First-principles data

Task: estimate the r²SCAN+rVV10 with HSE06 band edges result for an Al-for-Mg substitution in ordered Mg0.5Zn0.5Se (space group R3m, #160) (at the defect's most favorable μ limit).
Answer: defect formation energy with EF halfway between the VBM and CBM -0.59 eV

Task: estimate the r2SCAN result for the Mn2Au5 (1 0 0) surface (space group C2/m, #12) (terminated by Au over Au and Mn).
Answer: E_vac − EF 4.58 eV

Q: What does r²SCAN+rVV10 with HSE06 band edges give for a P-for-S substitution in alpha-SnS (space group Pnma, #62)?
A: The trap level Et − Ev (-/0) is 0.01 eV and the trap depth Ec − Et (-/0) is 1.17 eV.

Task: estimate the r2SCAN result for the Heusler Co2TiSn (1 1 1) surface (space group Fm-3m, #225) (terminated by a half layer of Ti over Co).
Answer: site-projected magnetic moment of the outermost Co atoms 1.37 μB

Q: What does HSE06 give for the CaTaO2N (1 0 0) surface (space group Pmc2_1, #26) (terminated by CaO over O, from the bulk band edges)?
A: The valence band maximum below the vacuum level is 3.54 eV.

Q: What does r2SCAN give for Mg2CdO3 (space group P-3m1, #164)?
A: The computed E_gap is 2.73 eV.

Task: estimate the r2SCAN result for an isolated Sc impurity in CsCl-type RuSi (remark: it replaces Si).
Answer: solution energy at the solubility limit -0.05 eV and volume change 5.4 Å³ per solute atom

Q: What does HSE06 give for the cubic double perovskite Sr2MgWO6 (1 0 0) surface (terminated by a half layer of Sr2O2 over MgWO4, from the bulk band edges)?
A: The CBM depth below vacuum is 0.48 eV.

Q: What does r²SCAN with HSE06 band edges give for an O-site vacancy in Y2Mo4O15 (space group P2_1/c, #14) (site multiplicity 4, Wyckoff letter e, coordinates 0.28 0.65 0.08) (remark: further charges may be stable)?
A: The ZPL energy for hole capture by the +1 charge state is 2.85 eV, the Franck–Condon relaxation energy on hole trapping by the +1 charge state is 1.01 eV, the mean phonon energy ħω for hole capture at q = +1 is 87 meV, the lower-bound Huang-Rhys factor for capture of a hole by the defect with charge +1 is 11.6, the classical barrier height Eb for nonradiative h⁺ capture at q = +1 is 0.84 eV and the luminescence band maximum for radiative capture of a hole by the defect with charge +1 is 1.84 eV.

Task: estimate the r2SCAN result for the NdRh2Ge2 (1 0 1) surface (space group I4/mmm, #139) (terminated by Nd over Rh and, on the other side, terminated by Rh over Ge).
Answer: γ_avg 1.63 J m-2 and tensile surface stress averaged over both faces and all in-plane directions 1.0 N/m

Q: What does r²SCAN+rVV10 give for an isolated La impurity in Nb3Te4 (space group P6_3/m, #176) (remark: it replaces Nb; with a chemical potential of -0.65 eV for the replaced atom)?
A: The solution energy E_sol (elemental solute reference) is -1.34 eV.

Q: What does r2SCAN give for a neutral Co-site vacancy in CrCoSi (space group Pnma, #62) (Co-rich growth conditions)?
A: The E_f (unrelaxed) is 2.42 eV.